Calculated properties

orthorhombic BaHgS₂ (space group Pmc2₁), using the r2SCAN-rVV10 relaxed structure
functional: G0W0@HSE06
calculated band-gap energy: 2.43 eV

InPS4 (space group I-4)
functional: r2SCAN+rVV10
formation energy from the elements: -0.49 eV/atom